Computed values

With r²SCAN+rVV10, we obtain for K2ZrTiO6 (space group Cm, No. 8) (uniaxially strained by -0.8% along [100]) a volume of 13 Å3/atom.
With r²SCAN+rVV10, we obtain for SnHfMoSe6 (space group P3m1, No. 156) a volume of 24 Å3/atom.
With EAM (force field), we obtain for Ta5Al (space group Cmmm, No. 65) (uniaxially strained by +0.75% along [010]) (remark: doubtful: it relaxed to a cell whose proportions differ from the given one's by over 8%) a volume of 18 Å3/atom.
With r²SCAN, we obtain for CaCu4In (space group F-43m, No. 216) (under an applied pressure of 6 GPa) a volume of 15 Å3/atom.
Calculations on Ca2MgNi4Al3 (space group P-4m2) (+1.6% uniaxial strain along [001]) with r²SCAN yield a volume of 17 Å3/atom.
Calculations on In2Ge2S7 (space group Fd-3m, No. 227) (under an applied pressure of 8 GPa) with PET-OMAD-S (machine-learned potential) yield a volume of 19 Å3/atom.
With vdW-DF, we obtain for Cs3NbO4 (space group Imm2, No. 44) ((001) biaxial strain, ε = +0.75%) a volume of 28 Å3/atom.
With HSE06, we obtain for Pd3Al2Sn3 (space group R-3m, No. 166) a volume of 19 Å3/atom.
Calculations on VMo3 (space group Fm-3m) (at 5 GPa) with optB88-vdW yield a volume of 15 Å3/atom.
With PBEsol, we obtain for SrMgAl4 (space group P6/mmm, No. 191) a volume of 22 Å3/atom.
With r²SCAN, we obtain for Mo2Ni (space group I4/mcm, No. 140) a volume of 14 Å3/atom.
With mBEEF, we obtain for Zr4PdNi (space group I422, No. 97) a volume of 19 Å3/atom.
With r²SCAN+SOC, we obtain for GaPd6Te (space group P4/mmm, No. 123) a volume of 16 Å3/atom.
Calculations on MnFeSe2F2 (space group Pm) with rev-vdW-DF2 yield a volume of 17 Å3/atom.
Calculations on ordered GaAs0.4Sb0.6 (space group I-4m2, No. 119) with r²SCAN yield a volume of 26 Å3/atom.
Calculations on NiAs-type AlP with PET-OMAD-S (machine-learned potential) yield a volume of 16 Å3/atom.